{"formula": "trigonal HgGaTeCl", "sg": "No. 156", "xc": "r²SCAN+rVV10 shifted to the HSE06 gap", "refractive index at 589 nm (E ⊥ c)": 2.90, "c-axis refractive index at 589 nm": 2.71}
{"formula": "monoclinic Na2La(CO3)(PO4)", "sg": "No. 11", "xc": "r²SCAN shifted to the HSE06 gap", "refractive index n along [010] at λ = 589 nm": 1.55, "refractive index nearly perpendicular to (100) at a wavelength of 589 nm": 1.60, "refractive index (589 nm, 8° from c)": 1.63}